{"formula": "K + Tl system (two neutral atoms in free space)", "case": "energies in the center-of-mass system, classical scattering by the repulsive branch of the lowest state identified", "xc": "scalar-relativistic Hartree-Fock", "remark": "not checked against measurements", "transport cross section at 100 eV [Å²]": 4.95, "transport cross section at 300 eV [Å²]": 2.95, "transport cross section at 1000 eV [Å²]": 1.58, "transport cross section at 3000 eV [Å²]": 0.815}